| Formula | Symmetry | Case | Theory | Remark | Result |
|---|---|---|---|---|---|
| In-Ga-Zn oxide (amorphous, 2:1:3 metal atomic ratio) | - | O atom (bonded to 2 Ga and 1 Zn at 1.81 to 1.99 Å), defect-free, quenched sample 3 | HSE06 on r2SCAN geometries | such values missed their lab check; a learned potential made the glass | ¹⁷O quadrupole coupling constant (C_Q) 5.17 MHz |
| bare (110) surface of In0.5Ga0.5As | - | etch step *GaF + HF(g) → *GaF-F + H (on 1 As) (HF splitting its H-F bond; once the site has reacted with 1 HF), 1.46 nm² cell | rev-vdW-DF2//r2SCAN+rVV10 | not checked against measurements; a higher saddle may lie on the way; the alloy is an ordered stand-in | activation energy from the adsorbed state 1.03 eV; ΔE‡ measured from the separated reactants 0.07 eV; reverse barrier 0.26 eV |
| (Al, P)-codoped t-Hf0.5Zr0.5O2 (P42/nmc) with dopants on 6.25% and 6.25% of cation sites, respectively | - | stress-free, one quasi-random Hf14Zr14Al2P2O64 cell | HSE06 on r2SCAN+rVV10 geometries | not checked against measurements; the tetragonal cell is distorted, and is tetragonal only on average | offset of the highest occupied level from that of the polar Pca2_1 phase, aligned at the anions -0.20 eV; ΔE_CBM vs polar Pca21 phase (anion alignment) 0.15 eV |
| HfO2(001) (monoclinic, hydroxylated, bridging OH at 7.6 nm⁻²) | - | surface Hf atom (bonded to 6 O, and to N of the adsorbate; 1.0 Å below the adsorbate-free surface's top heavy atom) beside reacted HfCp(NMe2)3 (turned into C11H24HfN3 (with H from the slab, on Hf and O)), coverage 0.95 per nm² | HSE06 ΔSCF on r2SCAN+rVV10 geometries | its lab check passed, but had no case like this; its calibration, in a metal, may not carry over; other products may be lower; less sure for a transition metal in a compound | Hf 4f7/2 binding energy (referenced to the vacuum level of the adsorbate-free surface, calibrated to one measured line) 21.61 eV |
| reaction Ru(Me-amd)2(CO)2* → Ru(Me-amd)(CO)2* + Me-amd* on Al-terminated RuAl(100) precovered with 2.5 CH3 per nm² | - | 1.61 nm² cell, Me-amd: N,N'-dimethylacetamidinate | harmonic transition-state theory on r2SCAN+rVV10//rev-vdW-DF2 | the same calculation in rev-vdW-DF2 missed its lab check on clean surfaces' barriers; the barrier may be far too high, as the path may not begin at the reactant's lowest pose; any barrier to entering the layer is left out; DFT didn't follow the whole path; may be too fast, as any rise to the separated fragments isn't counted | log10 γ (reaction probability per gas-phase collision with the surface, no blocking by the layer, 300 °C) 0.0 |
| the reaction Mo((CH3)3CN)2(N(CH3)2)2* → Mo((CH3)3CN)(N(CH3)2)2* + (CH3)3CN* on Mo(321) precovered with 5.4 CH3 per nm² | - | 1.67 nm² cell | rev-vdW-DF2 | this method missed its lab check on clean surfaces' barriers; the barrier may be far too high, as the path may not begin at the reactant's lowest pose; the layer rearranges into a higher form than its reference, and a lower one may exist; the search may have missed a lower arrangement of the layer; no saddle was found on the path | apparent barrier along the proposed path, referenced to the gas-phase reactant -1.10 eV |
| Ni at the Σ27 (115)[1-10] symmetric tilt grain boundary of fcc Cu | - | substituting for Cu, 3.01 solute atoms per nm² | r2SCAN + Landauer transport | this method missed its lab check on pure metals' clean boundaries; may depend on the cell's size; the solute hardly binds there; the solute's site lies off the boundary plane; may not be converged; the boundary changed form in its last relaxation | change in specific resistance relative to the clean grain boundary 0.029 fΩ m²; RA 0.151 fΩ m²; R̄ 14.6 %; conductance per area from the Landauer formula 0.9655 ×10¹⁵ S/m² |
| OH-terminated α-cristobalite SiO2(101) with 4.9 single Si-OH groups per nm² | - | band of the O-H stretch of weakly hydrogen-bonded OH bonded to Si (the higher in wavenumber of 2 such; 2 modes per cell) at the reacting site before the step Ge-O-H* + HfCl4 → Ge-O-HfCl3* + HCl (earlier: GeCl4 binds at O-H and loses Cl as HCl, then H2O replaces the grafted group's Cl with OH, releasing HCl (three times)), 1.6 nm² cell | rev-vdW-DF2 | not checked against measurements | IR band intensity per simulation cell (electric field along the surface normal) 4.7 km/mol |
| In-Ga-Zn oxide (amorphous, 10:1:1 metal atomic ratio) | - | O atom (neighbours In at 2.07 Å (which has 4 O), In at 2.14 Å (5 O), In at 2.17 Å (5 O); 2.42 Å from the defect) at an O vacancy (charge 0; the missing O was bonded to 4 In; nearest metals In at 1.8 Å, In at 2.0 Å, In at 2.4 Å, In at 2.7 Å and In at 3.9 Å), 1 eV broadening, energy scale calibrated to ZnO's measured peak | LAK with a full core hole on r2SCAN geometries | such values missed their lab check; a learned potential made the glass | O K-edge XANES onset energy at σ = 0.25 Mb 530.72 eV; centroid energy of the O K-edge absorption spectrum between 528 and 548 eV 538.01 eV; E_peak (O K-edge XAS, peak 1 of 4) 532.5 eV; energy position of oxygen K-edge XANES peak 2 of 4 536.8 eV; energy of the 3rd of 4 peaks in the O K-edge XAS spectrum 538.1 eV; energy of the 4th of 4 peaks in the oxygen K-edge X-ray absorption spectrum 539.9 eV |
| bilayer of H-MoSTe (Te-Mo-S from the bottom) on H-MoSTe (S-Mo-Te from the bottom) in AbA CbC stacking | - | sites lettered from the bottom, anions in capitals | HSE06 on r2SCAN+rVV10 geometries | not checked against measurements | theoretical bandgap 1.4 eV |
| zircon-type hafnium silicate | - | boron-titanium pair (B_{Si}–Ti_{Hf}), charge -1, C2v symmetry, local vibrational mode: the 2nd highest of 4, in a phonon gap | r²SCAN | its lab check passed, but had no case like this | wave number within the harmonic approximation 821 cm^-1; harmonic vibrational frequency with the defect's ¹¹B replaced by ¹⁰B 836 cm^-1 |
| substitutional Cl at the O site in amorphous In2O3 | - | at an O site originally bonded to In at 2.12 Å, In at 2.15 Å, In at 2.17 Å, In at 2.47 Å | HSE | a learned potential made the glass; not checked against measurements; one site in one model | Fermi level, counted upwards from the conduction band minimum, at which the ion takes two electrons and parts into a neutral O vacancy and a distant ion (charge +1) 0.50 eV |
| amorphous In-Ga-O with In:Ga = 3:1 | - | O atom (of those within 4 Å) whose 1s level changes most at an O vacancy (charge +2) | LAK on r2SCAN geometries | such values missed their lab check; a learned potential made the glass; some sites aren't minima in HSE06; some sites include a lasting rearrangement of the glass | mean ¹⁷O abs(C_Q), 6 sites bonded to 3 In 4.51 MHz; average magnitude of C_Q = e²qQ/h for ¹⁷O over the 6 sites with a bonding environment of 3 In and 1 Ga 2.42 MHz; mean ¹⁷O abs(C_Q), 8 sites bonded to 4 In 2.57 MHz |
| monoclinic zirconia | P2_1/c | lanthanum-yttrium pair (La_{Zr}–Y_{Zr}), in its lowest form at each charge | HSE | not checked against measurements | defect relaxation volume for q = 0 19.4 Å^3; dE_f/dε for biaxial strain in the (001) plane, tension positive, q = 0 -319 meV/%; dE_f/dε (uniaxial stress ∥ [100], tensile ε > 0, q = 0) -69 meV/% |
| free-standing ZrO2 slab (parent phase: monoclinic P21/c, orientation: (111), cation layers: 6) | - | bare, doped with 2 Y for Zr and 1 O vacancy per 49 Å² cell, dopants in the middle layers | one-shot HSE06 on r2SCAN+rVV10 orbitals and geometries | not checked against measurements | energy of solution of cubic bixbyite Y2O3 with formation of monoclinic ZrO2 0.638 eV per Y |
| P substituting for Mo at the coincidence interface of tetragonal MoSi2(110) with O-terminated α-quartz SiO2(0001) | - | one solute atom per 1.59 nm², matched at 9:7 surface cells, rotated by 19°, SiO2 strained by 4.4% and 4% | GGA-PBEsol | not checked against measurements; an idealized interface, with no sites tried inside the SiO2; the partner has distorted | segregation energy at the most stable site, relative to a substitutional site in bulk MoSi2 (negative = favorable segregation) -6.32 eV |
| amorphous Ga-Zn-O with Ga:Zn = 1:2 | - | O atom (neighbours Ga at 1.84 Å (which has 4 O), Ga at 1.89 Å (4 O), Ga at 1.90 Å (4 O)), defect-free, quenched sample 2, 1 eV broadening, energy scale calibrated to ZnO's measured peak | r2SCAN with a full core hole | such values missed their lab check; a learned potential made the glass | O K-edge XANES onset energy at σ = 0.25 Mb 533.19 eV; centroid energy of the O K-edge absorption spectrum between 528 and 548 eV 538.77 eV; E_peak (O K-edge XAS, peak 1 of 2) 535.2 eV; energy position of oxygen K-edge XANES peak 2 of 2 537.7 eV |
| Ga2O3 (amorphous) | - | O atom (neighbours Ga at 1.90 Å (which has 5 O), Ga at 1.90 Å (5 O), Ga at 1.95 Å (6 O)), defect-free, quenched sample 8, 1 eV broadening, energy scale calibrated to ZnO's measured peak | LAK with a full core hole on r2SCAN geometries | such values missed their lab check; a learned potential made the glass | O K-edge XANES onset energy at σ = 0.25 Mb 532.31 eV; centroid energy of the O K-edge absorption spectrum between 528 and 548 eV 539.23 eV; E_peak (O K-edge XAS, peak 1 of 2) 533.9 eV; energy position of oxygen K-edge XANES peak 2 of 2 540.8 eV |
| a shorted capacitor of tetragonal (P42/nmc) Hf0.5Zr0.5O2 (100) between Ta-ended TaN(111) electrodes | - | 8 cation planes thick, ordered alloy, clamped to the polar phase's lattice, pseudocubic indices, fourfold axis in the plane along the polar phase's long axis, rock-salt TaN strained to fit the film, abrupt single-domain model | RPBE on r2SCAN+rVV10 geometries | not checked against measurements; some inner layers became distorted; an electrode reconstructed; rough, as the potential in the film isn't linear | magnitude of the normal component of the electric field within the film 0.4 MV/cm |
| β-silicon nitride | - | hafnium-oxygen pair (Hf_{Si}–O_{i}), net spin 1 μB at charge -1 and 0 μB at charge -2, in a metastable form at charge -1 | HISS | one charge is never the lowest (negative U); such values missed their lab check | 0 K emission peak width (FWHM) for capture of a CBM electron by the -1 charge state 0.66 eV; PL FWHM (0 K, hole capture, initial charge -2) 0.64 eV |
| Cu substituting for Al at the coincidence interface of NiAl(110) with bcc Ta(110) | - | one solute atom per 0.70 nm², matched at 2:3 surface cells, rotated by 0°, Ta strained by 0.1% and 0.1% | RPBE | not checked against measurements; an idealized interface, with no sites tried inside the Ta | segregation energy at the most stable site, relative to a substitutional site in bulk NiAl (negative = favorable segregation) -0.07 eV |
| otherwise adsorbate-free AlN(10-10) surface | - | reaction H2(g) + Cl* → H* + HCl(g) (exchange with a surface group; the molecule's H atom bonds to the surface group's Cl atom, and the rest of the molecule stays on the surface) at a surface Al atom, a neighbouring N bears H, 1.23 nm² cell | ωB97M-V//r2SCAN+rVV10 | not checked against measurements | E_ads of the unreacted molecule (negative = bound) -0.31 eV; energy change on going from the separated reactants to the separated products 2.42 eV |
| Si(100)-(2×1), with one F on each dimer atom | - | etch step (*Si)2SiF2 + Cl2(g) → (*Si)SiClF2 + *SiCl (Cl2 breaking the Si-Si back bond; once the site has reacted with 1 F2), 1.18 nm² cell | HSE06-D3(BJ)//r2SCAN+rVV10 with a CCSD(T) cluster correction | not checked against measurements; the molecule's second half may instead land elsewhere or escape | reaction energy ΔE_r (product relative to isolated reactants) -2.51 eV |
| cobalt disilicide | Fm-3m | chromium in an interstitial position (Cr_{i}) | r²SCAN | - | net Bader charge of chromium 0.66 e; Cr magnetic moment 1.91 μ_B; relaxation volume 6.9 Å^3; nearest Cr–Si separation 2.44 angstrom; nearest Cr–Co separation 2.61 angstrom |
| sinoite (disilicon dinitride oxide) | - | nitrogen-oxygen pair (N_{O}–O_{N}), charge -1, spin 1/2, about C1 symmetry | DD-PBE0 on HSE06 geometries | this charge is never the stable one | total spin-up minus spin-down population of the N atoms 0.21 electrons; total spin-up minus spin-down population of the O atoms 0.13 electrons; total spin-up minus spin-down population of the Si atoms 0.65 electrons |
| amorphous Al2O3 between Mo(110) electrodes with 6.2 more O per nm² | - | O atom (bonded to 4 Al at 1.79 to 2.27 Å; 3.5 Å from the defect's centre; 3.5 Å into the amorphous Al2O3 from the electrode's outer plane) at N on O's site (1.0 Å outside the electrode's outer plane) in a stack | LAK ΔSCF on r2SCAN geometries | atoms' shifts narrowly missed their lab check; one small model of the interface; the stack has a lower, rebuilt form; includes a wider rearrangement of the stack; atoms move off their sites; the shift's zero is unsure by a few tenths of an eV | O 1s binding energy shift with respect to the average in defect-free amorphous Al2O3 at 3–5.5 Å from the metal 0.06 eV |
| 180°-rotated stack of monolayer MgBr2 on monolayer HfSe2 with AbC CbA registry | - | sites lettered from the bottom, anions in capitals, strained to a common lattice | LDA | not checked against measurements | total energy minus that of the AbC AcB-stacked structure 52.97 meV per unit cell; interlayer separation measured between the facing planes of atoms 3.677 angstrom; potential step ΔV (upper minus lower vacuum) 122.2 mV |
| Ga dangling bond (backed by three N) with added SH near the interface of HfO2 on GaN(0001) | - | 0.7 Å into the GaN from interface 1, the Ga face, (0001), of GaN against HfO2 | r²SCAN | one site in one model; the passivant also bonds to other atoms; its depth differs with its charge; this method missed its lab check | d(S-H), q = 0 1.349 angstrom; harmonic S-H stretch wavenumber, charge state 0 2564 cm^-1; anharmonic ν̃(S–H) stretch, charge state 0 2419 cm^-1; harmonic vibrational frequency of the S-D stretch, charge 0 1841 cm^-1; anharmonic ν(S-D), q = 0 1767 cm^-1 |
| Si2H6 adsorbed on Si-terminated PtSi(011) (axes b < a < c) precovered with 3.8 CH3 per nm² | - | 1.58 nm² cell | rev-vdW-DF2 | - | adsorbate net charge from Bader charge analysis -0.04 e; change in work function due to adsorption 0.06 eV; highest harmonic vibrational frequency of the adsorbate 2158 cm^-1 |
| zinc-blende gallium arsenide | - | oxygen-oxygen pair (O_{As}–O_{As}), charge +2, C2v symmetry, local vibrational mode: the 5th highest of 6, shared by the defect's O and O | r²SCAN | - | modal KE fraction on the other defect O 0.38; KE(O)/KE(mode) for one of the defect's two O atoms 0.37; squared amplitude of the normalised mass-weighted eigenvector on a Ga atom 2.02 Å from the defect O, larger of 2 such values 0.03; fraction of the mode's kinetic energy on a Ga atom 2.02 Å from the defect's O atom (smaller fraction of 2 such atoms) 0.03; squared amplitude of the normalised mass-weighted eigenvector on a Ga atom 2.03 Å from the defect O, larger of 2 such values 0.03; fraction of the mode's kinetic energy on a Ga atom 2.03 Å from the defect's O atom (smaller fraction of 2 such atoms) 0.03 |
| gaseous formaldehyde (HCHO) | - | C atom (bonded to 2 H and O), isolated molecule | all-electron r2SCAN ΔSCF on r2SCAN+rVV10 geometries | - | C 1s binding energy shift relative to C bonded to 4 H in gas-phase CH4 3.77 eV |
| alpha-quartz germanium dioxide | P3_121 | argon in an interstitial position (Ar_{i}), in the lowest form on its migration path | HSE | not checked against measurements | defect relaxation volume for q = 0 35.4 Å^3 |